DFT results

formula  space group  theory  result
strontium fluorosilicate (SrSiF6)  R-3m  r2SCAN meta-GGA  D_calc 4.10 g/cm³; energy relative to competing phases -106 meV atom⁻¹; crystal binding energy relative to isolated atoms 5.28 eV per atom
Tl3S2  P2_1/m  r2SCAN+rVV10  D_calc 7.85 g/cm³; energy relative to competing phases 41 meV atom⁻¹; crystal binding energy relative to isolated atoms 2.99 eV per atom
MnCo4Ge6  I-42m  r2SCAN meta-GGA  D_calc 7.61 g/cm³; energy relative to competing phases 66 meV atom⁻¹; crystal binding energy relative to isolated atoms 4.20 eV per atom; total density of states (TDOS) at E_F 0.28 per eV per atom
CoC6O2N6H8  C2/m  r2SCAN+rVV10  D_calc 1.78 g/cm³; energy relative to competing phases 290 meV atom⁻¹; crystal binding energy relative to isolated atoms 4.66 eV per atom